First-principles data

## CaScIn2 (space group P4/mmm)
r2SCAN results
mean Bader basin volume (Sc): 15.1 Å³
mean Bader basin volume (Ca): 14.2 Å³
mean Bader basin volume (In): 34.8 Å³